* Zr3N4 in Pnma, electrons: HSE06 with spin–orbit coupling Seebeck coefficient at 600 K (doping 1e+18 per cm³) -696 μV/K, Seebeck coefficient at 600 K (doping 1e+19 per cm³) -498 μV/K, Seebeck coefficient at 600 K (doping 1e+20 per cm³) -299 μV/K, Seebeck coefficient at 600 K (doping 1e+21 per cm³) -93 μV/K